Mo2VSe5Te in Cm, two-dimensional crystal, 1L nanosheet
functional: r2SCAN+D3(BJ)
total magnetic moment per atom: 0.11 μ_B/atom